## ordered TaSe1.25S0.75 in #8
r²SCAN+D3(BJ) results
mean distance from Se to its 3 nearest neighbours: 2.591 Å
mean distance from S to its 3 nearest neighbours: 2.464 Å

## Ge8S2Se7Sn2Te in #6
PBEsol results
mean distance from Se to its 3 nearest neighbours: 2.678 Å
mean distance from Te to its 3 nearest neighbours: 2.807 Å